First-principles data

| Crystal | Space group | Case | Theory | Result |
|---|---|---|---|---|
| Co2AsO4Cl | P4/nmm, tetragonal | - | r2SCAN | calculated bandgap 1.6 eV |
| D019 SnMn3 | - | - | r2SCAN | E_f 0.0 eV/atom |
| AlGeTe3 | P-31m | (10-13) surface | r2SCAN+rVV10 | specific surface energy 0.2 J/m2 |
| barium pyroborate (Ba2B2O5) | P2_1/c, monoclinic | - | r2SCAN | volume 16 Å³/atom |
| 2H delafossite copper aluminum dioxide | - | - | r2SCAN+U | magnetic moment per atom 0.0 μB/atom |
| chalcopyrite magnesium silicon arsenide | - | - | r2SCAN | elastic shear modulus 32 GPa; Young's modulus (Y) 83.2 GPa |
| Mg2Si5N8 | Cc, monoclinic | - | derived from the RPA on the volume (on r2SCAN's orbitals) | mass density ρ within the random phase approximation (RPA) 2.957 g/cm³ |
| LiCdSb | F-43m | - | derived from AFQMC on cohesion (with the RPA's size correction) | correlation component E_coh^corr of the cohesive energy 1.19 eV/atom |
| VMg4O5 | C2/m, monoclinic | element: V | PBEsol+U+V (U and V by linear response) | largest magnetic moment on any atom calculated with PBEsol+U+V 2.24 Bohr magnetons |
| hexagonal antiperovskite Ba3SbN | P63/mmc | - | derived from diffusion Monte Carlo on cohesion (with LDA's fixed nodes) and from the RPA on formation and cohesion (on r2SCAN's orbitals) | RPA underestimate of E_coh 0.04 eV/atom |
| Mn5Co2 | R-3m | (11-20) surface | r2SCAN | vacuum work function 4.4 eV |
| Al2CoY | Cmcm, orthorhombic | - | r2SCAN+DMFT at 600 K with a fixed double counting, paramagnetic | PM-state E_gap (DMFT) 0.0 eV; m*/m_DFT from DMFT 1.11; largest instantaneous local magnetic moment along one axis from DMFT 1.32 Bohr magnetons; DMFT long-time local moment along one axis in the paramagnetic state, maximum over sites 0.11 Bohr magnetons |
| MgCaSrP2 | Cmc2_1, orthorhombic | - | the RPA on formation and cohesion (on r2SCAN's orbitals) | RPA atomization energy per atom 3.47 eV/atom; RPA-calculated E_form -1.24 eV/atom |
| Tc2Nb3 | I4/mmm, tetragonal | - | r2SCAN+rVV10 | E_f -0.4 eV/atom |
| Be2TeSe | I-42d, tetragonal | - | r2SCAN+rVV10 | magnetic moment per atom 0.0 μB/atom |
| Zn7Hf6(10-14) surface | R-3m, rhombohedral | - | r2SCAN | vacuum work function 3.9 eV |